Computed values

crystal	space group	method	result
tetragonal Y2Sc2Si2C	No. 139	HSE06 with spin-orbit coupling	E_inv (HSE06, negative for inverted bands) -1.29 eV; HSE06 band gap including spin–orbit coupling 0.00 eV; topologically nontrivial band gap calculated with HSE06 0.00 eV
Sc2CO	R-3m	HSE06 with spin-orbit coupling	E_inv (HSE06, negative for inverted bands) 1.00 eV; HSE06 band gap including spin–orbit coupling 0.38 eV; topologically nontrivial band gap calculated with HSE06 0.00 eV
orthorhombic Rb-Na-Bi compound RbNa2Bi	No. 59	HSE06 with spin-orbit coupling	E_inv (HSE06, negative for inverted bands) -0.14 eV
YH3	Fm-3m	HSE06 with spin-orbit coupling	E_inv (HSE06, negative for inverted bands) -0.46 eV; HSE06 band gap including spin–orbit coupling 0.00 eV; topologically nontrivial band gap calculated with HSE06 0.00 eV
cubic silver oxide (Ag2O)	No. 225	HSE06 with spin-orbit coupling	E_inv (HSE06, negative for inverted bands) -1.77 eV